## HfSn₂S₄Se₂ in C2/m, No. 12, ultrathin sheet, 1-layer-thick film
HSE06+D3(BJ) results
remark: doubtful: it includes the strain energy of another functional's geometry
formation energy per atom: -0.78 eV/atom